First-principles data

[r²SCAN] Al2InIr3 (space group No. 123): CIELAB lightness L* = 73, CIE 1976 a* coordinate = 0.00, CIELAB yellow-blue coordinate b* = 3, colour coordinate C* (CIELAB) = 3
[r²SCAN] Ni4La2GeP3 (space group No. 115): CIELAB lightness L* = 73, CIE 1976 a* coordinate = 2, CIELAB yellow-blue coordinate b* = 2, colour coordinate C* (CIELAB) = 2
[r²SCAN] AuPd4Ba2Ge3 (space group No. 115): CIELAB lightness L* = 77, CIE 1976 a* coordinate = -1, CIELAB yellow-blue coordinate b* = 16, colour coordinate C* (CIELAB) = 16
[r²SCAN] SrAuZn (space group P-6m2): CIELAB lightness L* = 79, CIE 1976 a* coordinate = -1, CIELAB yellow-blue coordinate b* = -4, colour coordinate C* (CIELAB) = 4
[r²SCAN] AuEr (space group No. 63): CIELAB lightness L* = 83, CIE 1976 a* coordinate = 1, CIELAB yellow-blue coordinate b* = 5, colour coordinate C* (CIELAB) = 5
[r²SCAN] MnAu (space group P4/mmm): CIELAB lightness L* = 74, CIE 1976 a* coordinate = 1, CIELAB yellow-blue coordinate b* = 4, colour coordinate C* (CIELAB) = 4
[r²SCAN] In3Pd2NiMg3 (space group No. 189): CIELAB lightness L* = 83, CIE 1976 a* coordinate = 5, CIELAB yellow-blue coordinate b* = 5, colour coordinate C* (CIELAB) = 7
[r²SCAN] Zr3HfCN3 (space group No. 221): CIELAB lightness L* = 90, CIE 1976 a* coordinate = -10, CIELAB yellow-blue coordinate b* = 66, colour coordinate C* (CIELAB) = 67
[r²SCAN] Al3Au7La2 (space group No. 10): CIELAB lightness L* = 79, CIE 1976 a* coordinate = -2, CIELAB yellow-blue coordinate b* = 13, colour coordinate C* (CIELAB) = 13
[r²SCAN] VFeAu (space group I4mm): CIELAB lightness L* = 81, CIE 1976 a* coordinate = -3, CIELAB yellow-blue coordinate b* = 6, colour coordinate C* (CIELAB) = 7
[r²SCAN] Ni2GdP2 (space group No. 139): CIELAB lightness L* = 74, CIE 1976 a* coordinate = -1, CIELAB yellow-blue coordinate b* = 5, colour coordinate C* (CIELAB) = 5
[r²SCAN+rVV10] kagome potassium vanadium antimonide: CIELAB lightness L* = 70, CIE 1976 a* coordinate = 2, CIELAB yellow-blue coordinate b* = 1, colour coordinate C* (CIELAB) = 2